Q: What does r2SCAN give for Sr2Pt2Zn (space group C2/c)?
A: The Vzz(Pt) is -32.8 ×10²¹ V/m² and the asymmetry parameter of the electric field gradient at Pt is 0.80.

Task: estimate the r2SCAN+rVV10 shifted to the HSE06 gap result for rhombohedral AgSr2N (space group R-3m).
Answer: absorption coefficient at 589 nm from direct transitions 36 per μm

Task: estimate the HSE06 + SOC result for holes in trigonal Bi4SiSe7 (space group P-3m1).
Answer: maximum PF/τ at 300 K 16 ×10¹⁰ W/(m K² s), maximum PF/τ at 600 K 26 ×10¹⁰ W/(m K² s) and maximum PF/τ at 900 K 26 ×10¹⁰ W/(m K² s)

Q: What does r2SCAN give for orthorhombic RuWTa3 (space group Cmcm)?
A: The lowest volume plasmon energy Ep is 15.57 eV and the bandwidth of hyperbolic dispersion is 0.00 eV.

Task: estimate the r2SCAN result for BaMn2PN (space group Cmcm).
Answer: antiferromagnetic transition temperature 521 K and maximum spin-wave velocity 49 km s⁻¹

Q: What does r2SCAN give for the 197Au Mössbauer spectrum of orthorhombic Au2Ag4Pd (space group Cmmm)?
A: The quadrupole splitting ΔEQ of Au is 1.71 mm/s, the Vzz(Au) is 15.9 ×10²¹ V/m² and the asymmetry parameter of the electric field gradient at Au is 0.27.

Task: estimate the r2SCAN result for rhombohedral AuPt2Ru (space group R-3m).
Answer: Vzz(Au) 4.87 ×10²¹ V/m², asymmetry parameter of the electric field gradient at Au 0.00, absolute value of eQV_zz/h at the gold nucleus 64.4 MHz and highest NQR transition frequency for Au 32.2 MHz

Task: estimate the r2SCAN result for the 197Au Mössbauer spectrum of rhombohedral AuV2C (space group R-3m).
Answer: quadrupole splitting ΔEQ of Au -1.70 mm/s, Vzz(Au) -16.1 ×10²¹ V/m² and asymmetry parameter of the electric field gradient at Au 0.00

Q: What does r2SCAN give for tetragonal IrNi3Ca2P4 (space group P-4m2)?
A: The absolute value of eQV_zz/h at the iridium nucleus is 259 MHz and the highest NQR transition frequency for Ir is 129 MHz.

Task: estimate the r2SCAN+rVV10 result for Ba2Ni2Zn (space group C2/m).
Answer: absolute value of eQV_zz/h at the nickel nucleus 19.4 MHz, highest NQR transition frequency for Ni 9.68 MHz, Vzz(Zn) 9.00 ×10²¹ V/m², asymmetry parameter of the electric field gradient at Zn 0.00, absolute value of eQV_zz/h at the zinc nucleus 26.6 MHz and highest NQR transition frequency for Zn 7.97 MHz

Q: What does r2SCAN+U give for tetragonal SnPtMnO6 (space group P42nm) (T = 300 K)?
A: The upper cut-off frequency enclosing 50% of the integrated spectral thermal conductivity κ(ω) is 88 cm-1 and the upper cut-off frequency enclosing 90% of the integrated spectral thermal conductivity κ(ω) is 171 cm-1.

Task: estimate the r2SCAN+rVV10 shifted to the HSE06 gap result for rhombohedral NpPr3Rb4S8 (space group R-3m) (remark: 4f levels left out).
Answer: direct absorption onset at α = 10 μm⁻¹ 4.06 eV

Q: What does r2SCAN + SOC give for electrons in tsumoite (BiTe) (remark: The undoped crystal's own electrons and holes change the coefficient by 10 μV/K or more up to 10²⁰ per cm³ at 300 K, up to 10²⁰ at 600 K and up to 10²⁰ at 900 K, and the second set's often at heavier doping and lower temperature too. Those values, of which some even have their sign reversed, hang on the overlap, and on giving electrons and holes the same relaxation time. r2SCAN can close a real gap. HSE06 gives these bands no gap)?
A: The maximum S²σ/τ at 600 K for abs(S) ≥ 100 μV/K is 22 ×10¹⁰ W/(m K² s).

Q: What does r2SCAN+U give for triclinic IrNi2CuO6 (space group P1)?
A: The Vzz(Ir) is -13.0 ×10²¹ V/m² and the asymmetry parameter of the electric field gradient at Ir is 0.53.

Task: estimate the r2SCAN with HSE06 band edges result for S-site N in B1 CaS (in the growth limit that most favours this defect) (remark: further charges may be stable).
Answer: E_f(q = +3, EF = E_VBM) 0.46 eV

Q: What does r2SCAN give for the 193Ir Mössbauer spectrum of tetragonal Zn2Ir4MgGe (space group P4/mmm)?
A: The quadrupole splitting ΔEQ of Ir is -0.77 mm/s, the Vzz(Ir) is -4.47 ×10²¹ V/m² and the asymmetry parameter of the electric field gradient at Ir is 0.86.